Crystal; Symmetry; System; Functional; Remark; Result
InGaZnO4; No. 10; Zn-site Al, with its cations ordered, in its lowest form at each charge; DFT-r2SCAN; not checked against measurements; "relaxation volume ΔV_rel of the +1 charge state, Fermi energy at the valence band edge -2.5 Å^3; relaxation volume in charge state +1 with the Fermi level at the conduction band minimum 0.7 Å^3; slope of defect formation energy vs. (001) biaxial tensile strain, charge state +1, Fermi level at VBM 116 meV/%; strain sensitivity of the charged-state formation energy at the VBM, q = +1, uniaxial tensile stress along [100], signed per unit tensile strain 35 meV/%"
porous organosilicate glass (SiCOH) with two methyl groups to three Si (modelled as Si27C18O45H54); -; reaction Si-CH3 + HF → Si-F + CH4 of one molecule with one Si-CH3 bond, at one 1.84 Å bond picked for a low transition state, with the attacked Si bonded to O at 1.62, O at 1.62, O at 1.63 and C at 1.84 Å, and the leaving C to H at 1.09, H at 1.09, H at 1.10 and Si at 1.84 Å at angles of 110°, 111° and 111° to the bond; rev-vdW-DF2 on r²SCAN+rVV10 geometries; "barely checked against measurements; the glass is a bond-switching model; probably about 0.2 eV too low, to judge by coupled cluster on molecules"; "ΔE‡ (relative to the separated gas molecule and glass) 1.27 eV; activation energy relative to the molecule's lowest-energy state next to the bond 1.72 eV"
titanium cluster containing 5 atoms, supported on aluminum(111); -; -; r²SCAN+rVV10; "this method missed its lab check; reactions weren't searched for, so a lower one may exist"; energy of a surface-bond-breaking form relative to the ground-state intact form -2.56 eV
(0001)-oriented α-Al2O3 with its surface hydroxylated to 15.3 bridging OH per nm²; -; "surface Al atom (bonded to 5 O, and to O of the adsorbate; 0.9 Å below the adsorbate-free surface's top heavy atom) beside the adsorbed product of the step OH* + MeSO3H → O3SMe* + H2O, coverage 0.73 per nm²"; HSE06 ΔSCF on r²SCAN+rVV10 geometries; "its lab check passed, but had no case like this; the product may have lower forms"; E_B(Al 2p3/2) − E_B(substrate Al 2p3/2) 0.31 eV
amorphous In2O3; -; "In atom (bonded to 5 O; 2.61 Å from the defect) at interstitial H (charge +1; as a hydroxyl; nearest metals In at 2.6 Å, In at 2.6 Å, In at 2.8 Å, In at 2.8 Å and In at 3.5 Å)"; LAK on r²SCAN geometries; "such values missed their lab check, which had only other elements; a learned potential made the glass; the sign means little, as η is near 1"; ¹¹⁵In quadrupole coupling C_Q (eQV_zz/h) -261 MHz
the reaction O2* → 2 O* on Ni/Si-terminated NiSi(111); -; -; harmonic transition-state theory on RPBE//rev-vdW-DF2; it probably has a faster way to split; "lg(k_fwd/s⁻¹) at 200 °C 12.8; lg(k_fwd/s⁻¹) at 300 °C 12.8; lg(k_fwd/s⁻¹) at 400 °C 12.8; log10 of the reverse reaction rate per site in s⁻¹ at unit coverages and 300 °C -21.8; base-10 logarithm of the reactive sticking coefficient at 300 °C 0.0"
gas-phase dissociative electron attachment e⁻ + SiH3(NEt2) → SiH3 + NEt2⁻; -; -; ωB97M-V//ωB97X-D3(BJ); not checked against measurements; thermochemical onset at 0 K 3.12 eV
amorphous In-Ga-Zn-O (In:Ga:Zn = 2:1:1); -; "O atom (neighbours In at 2.05 Å (which has 4 O), In at 2.07 Å (5 O), In at 2.12 Å (5 O); 2.22 Å from the defect) at an O vacancy (charge +2; the missing O was bonded to 2 In and 2 Ga; nearest metals In at 2.2 Å, In at 2.5 Å, Ga at 2.5 Å, Ga at 2.6 Å and In at 3.0 Å)"; DFT-r2SCAN; "such values missed their lab check; a learned potential made the glass; includes a lasting rearrangement of the glass"; "¹⁷O quadrupolar coupling constant C_Q 5.08 MHz; EFG asymmetry parameter η 0.54"